formula  space group  system  method  remark  result
Cr₃Al₄  I4/mmm, No. 139  neutral chromium-site vacancy (V_Cr) (8-fold site), Cr-rich limit, 35-atom supercell  r2SCAN+rVV10  doubtful: it includes the strain energy of another functional's geometry  formation enthalpy 1.38 eV
In₃GaTe₂Se₂  Pm, No. 6  2D sheet, 1-layer  r2SCAN+D3(BJ)  doubtful  ionization potential (IP) 5.90 eV
Hf₃ZrS₈  C2/m, No. 12  substitutional arsenic on the sulfur site (As_S) (site 4 of 4), with 6.25% arsenic  r2SCAN+D3(BJ)  -  lattice parameter a 24.18 Å; b-axis length 3.643 Å; lattice parameter c 6.314 Å; average distance from the dopant site to its 3 nearest neighbors 2.672 Å; change in average atomic volume -0.412 %
ZrTi₃C₃N  R3m, No. 160  neutral carbon-site vacancy (V_C) (site 1 of 3), 32 atoms per supercell  revTPSS  -  DOS near EF (about ±0.4 eV) 0.257 states/eV per atom